Calculated properties

[r²SCAN] tetragonal Al2Fe6C (I4/mmm): magnetic moment = 1.50 Bohr magnetons per atom
[r2SCAN+U] monoclinic Ni2Cu2O5 (C2/c): magnetic moment = 0.00 Bohr magnetons per atom
[r2SCAN+U+rVV10] CrTiF8 (I41/a) (remark: the magnetic order is undecided): magnetic moment = 0.00 Bohr magnetons per atom
[GGA-PBEsol] tetragonal Au4CuPd2Ni (P4/mmm) (remark: the magnetic order is undecided): magnetic moment = 0.04 Bohr magnetons per atom
[r²SCAN] Ca3Ag4Si3 (P4/mmm): magnetic moment = 0.00 Bohr magnetons per atom
[r2SCAN+rVV10] orthorhombic Ti3CSb (Pnma): magnetic moment = 0.00 Bohr magnetons per atom
[r2SCAN+U] orthorhombic Tc4MnCu2CaO12 (Immm): magnetic moment = 0.00 Bohr magnetons per atom
[r²SCAN] Fe2CoPt (P4/mmm): magnetic moment = 0.00 Bohr magnetons per atom
[r²SCAN] monoclinic InNiCr2 (C2/m): magnetic moment = 0.01 Bohr magnetons per atom
[r²SCAN] B19 NiTi: magnetic moment = 0.00 Bohr magnetons per atom
[r2SCAN+rVV10] tetragonal V3Sc2Sb4 (I4/mmm): magnetic moment = 0.00 Bohr magnetons per atom
[r2SCAN+rVV10] orthorhombic Nb3S4 (Pnnm): magnetic moment = 0.00 Bohr magnetons per atom